Simulation summary

According to r2SCAN+D3(BJ)-ATM, Bi2ScS4Cl in C2/m has a calculated smallest direct gap of 2.420 eV. According to PET-OMAD-S (machine-learned potential), Lu3TeSe2H3 in R32 has a G_Hill of 44.47 GPa, a Young's modulus (Voigt–Reuss–Hill average) of 113.0 GPa, an ω_max(Γ) of the simulation cell of 1073 cm⁻¹, an alloy formation enthalpy from the P-6m2 parent compounds LuTeH and LuSeH of 21.87 meV per atom, a ν_H of 0.270 and a polycrystalline longitudinal sound velocity of 3.888 km s⁻¹. At the HSE06 level, RuCo4Si5 in P4/mmm shows a N(E) within ~0.2 eV of E_F of 0.291 states/eV per atom. At the r2SCAN level, a (010)-oriented surface of ordered Mg0.25Zn0.75S0.25Se0.75 in Cm (4.0 Å slab) shows a valence band maximum below the vacuum level of 6.41 eV. According to r2SCAN, a (001)-oriented surface of BiSn2Ag in Cmcm (12.8 Å slab) (remark: doubtful) has a N(E) within ~0.2 eV of E_F of 0.425 states/eV per atom. According to r2SCAN, a Ti substitutional on Sc (4-fold site) in ZnSc2O4 in R3m (sublattice concentration 1/8) (remark: doubtful: the run may have ended in a false, metastable or unconverged electronic or spin state) has a calculated maximum bandgap in the neighbourhood of the Fermi energy of 3.315 eV and a calculated HOMO-LUMO gap of 0.000 eV. At the HSE06 level, a (101)-oriented surface of PdRb2Br4Cl2 in I4/mmm (5.9 Å slab) shows a calculated smallest direct gap of 2.185 eV. At the AM05 level, a Sn substitutional on C (next to 4 Nb) in Nb2ZrSi2C5 in P3m1 (sublattice concentration 1/20) shows a N(E) within ~0.4 eV of E_F of 0.271 states/eV per atom.